Simulation summary

Cs2Ag2HfSe3S [P1] was studied in HSE06, where its calculated band gap equals 2.7 eV. sphalerite (SZn) (-2% (111) biaxial strain) was studied in GLLB-SC, where its calculated band gap equals 3.7 eV. As measured, unstrained SZn (sphalerite, F-43m) has a band gap of 3.7 eV (0 K). Within r2SCAN, Mo4C3 [Cmmm] is found to have a calculated band gap of 0.0 eV. Within r2SCAN, LaAu2Al [R-3m] is found to have a calculated band gap of 0.0 eV.